First-principles data

pristine (111) facet of Pt, ordered monolayer of the phosphonic acid C11H25O4P (R-PO(OH)2 → RPO3H* + ½ H2, R = 11-hydroxyundecyl), coverage 4.28 molecules nm⁻², 2 per surface cell; rev-vdW-DF2 (remark: this kind of calculation missed its lab check; such tilts were far too large); mean tilt of the tails from the surface normal 32 degrees
pristine (0001) facet of Co, ordered monolayer of the phosphonic acid C10H6F17O3P (R-PO(OH)2 → RPO3* + H2, R = 1H,1H,2H,2H-perfluorodecyl), coverage 3.81 molecules nm⁻², 2 per surface cell; rev-vdW-DF2 (remark: this kind of calculation missed its lab check; such tilts were far too large); mean tilt of the tails from the surface normal 30 degrees
bare rutile TiO2(110), ordered monolayer of the carboxylic acid C12H25NO2 (R-COOH → RCOO* + H*, R = 11-aminoundecyl, H* on a surface anion), 3.49 molecules per nm², 2 per cell; rev-vdW-DF2 (remark: this kind of calculation missed its lab check; sensitive to the slab's thickness; such tilts were far too large; protons moved, so the layer isn't quite the equation's product); mean tilt of the tails from the surface normal 52.5 degrees
clean (100) facet of TiN, ordered monolayer of the thiol C7H8S (R-SH → RS* + ½ H2, R = benzyl), coverage 4.48 molecules nm⁻², 2 per surface cell; rev-vdW-DF2 (remark: this kind of calculation missed its lab check; such tilts were far too large); mean tilt of the tails from the surface normal 18 degrees